anti-CdI2-type Ta2C: theory against experiment

### Lattice thermal conductivity at 300 K
| source | value | notes |
|---|---|---|
| r²SCAN | 230 W/(m K) | calculated |
| lab | 36 W/(m K) | thermal conductivity, ceramic, 293 K, pressed and sintered |

### Lattice constant a
| source | value | notes |
|---|---|---|
| rev-vdW-DF2 | 3.109 Å | calculated |
| GGA-PBEsol | 3.097 Å | calculated |
| BLYP | 3.158 Å | calculated |
| OFR2 | 3.102 Å | calculated |
| r²SCAN | 3.111 Å | calculated |
| DFT-LDA | 3.076 Å | calculated |
| r2SCANh | 3.109 Å | calculated |
| HSE | 3.096 Å | calculated |
| SCAN | 3.095 Å | calculated |
| vdW-DF3-opt2 | 3.107 Å | calculated |
| PBE0 | 3.108 Å | calculated |
| GGA-PBE | 3.123 Å | calculated |
| rVV10 | 3.138 Å | calculated |
| MS2 | 3.094 Å | calculated |
| lab | 3.104 Å | anti-CdI2 type, neutron powder diffraction |
| lab | 3.103 Å | β, hexagonal |
| lab | 3.104 Å | Mo2C type, pseudohexagonal |

### Resistivity at 300 K
| source | value | notes |
|---|---|---|
| r²SCAN | 14 μΩ cm | calculated |
| the Boltzmann equation for a metal (on r2SCAN's electron-phonon coupling, with PBEsol's spin-orbit correction) | 26.6 μΩ cm | calculated |
| PBEsol + SOC | 28 μΩ cm | calculated |
| GGA-PBEsol | 14.76 μΩ cm | calculated |
| lab | 49 μΩ cm | 293 K |

### Band gap
| source | value | notes |
|---|---|---|
| DFT-LDA | 0.00 eV | calculated |
| TASK | 0.00 eV | calculated |
| GW (G0W0 from PBE) | 0.00 eV | calculated |
| RPBE | 0.00 eV | calculated |
| HSE | 0.00 eV | calculated |
| SCAN | 0.00 eV | calculated |
| GGA-PBE | 0.00 eV | calculated |
| GGA-PBEsol | 0.00 eV | calculated |
| r²SCAN | 0.00 eV | calculated |
| MS2 | 0.00 eV | calculated |
| r2SCAN+SOC | 0.00 eV | calculated |
| SCAN+rVV10 | 0.00 eV | calculated |
| HISS | 0.00 eV | calculated |
| optB88-vdW | 0.00 eV | calculated |
| lab | 0 eV | a metal, no gap |

### Density
| source | value | notes |
|---|---|---|
| r²SCAN | 14.99 g/cm³ | calculated |
| GGA-PBEsol | 15.18 g/cm³ | calculated |
| r2SCAN+rVV10 | 15.09 g/cm³ | calculated |
| r2SCAN+D4 | 15.05 g/cm³ | calculated |
| DFT-LDA | 15.49 g/cm³ | calculated |
| GGA-PBE | 14.81 g/cm³ | calculated |
| rev-vdW-DF2 | 15.01 g/cm³ | calculated |
| lab | 15.1 g/cm³ | 298 K |
| lab | 14.9 g/cm³ | X-ray density |
| lab | 15 g/cm³ | - |

### Formation energy
| source | value | notes |
|---|---|---|
| PET-OMat (a learned potential that was trained on PBE), at its own relaxed structure and not DFT's | -0.6 eV/atom | calculated |
| PBE0 | -0.789 eV/atom | calculated |
| r2SCAN+rVV10, corrected for spin-orbit coupling | -0.73 eV/atom | calculated |
| PET-MAD-S 1.6 (machine-learned potential) | -0.718 eV/atom | calculated |
| optB86b-vdW | -0.649 eV/atom | calculated |
| the RPA on formation and cohesion (on r2SCAN's orbitals) | -0.7 eV/atom | calculated |
| BEEF-vdW, with its ensemble's spread | -0.597 eV/atom | calculated |
| BLYP | -0.541 eV/atom | calculated |
| HSE06, corrected for spin-orbit coupling | -0.782 eV/atom | calculated |
| revPBE | -0.601 eV/atom | calculated |
| DFT-LDA | -0.652 eV/atom | calculated |
| GGA-PBE | -0.617 eV/atom | calculated |
| vdW-DF2 | -0.477 eV/atom | calculated |
| HSE | -0.787 eV/atom | calculated |
| lab | -210 kJ/mol, or -0.72 eV/atom | formation enthalpy, 298.15 K |
| lab | -197.5 kJ/mol, or -0.6823 eV/atom | formation enthalpy, 298 K |
| lab | -208.4 kJ/mol, or -0.71985 eV/atom | formation enthalpy, 298.15 K |
| lab | -203 kJ/mol, or -0.7013 eV/atom | formation enthalpy, 298 K |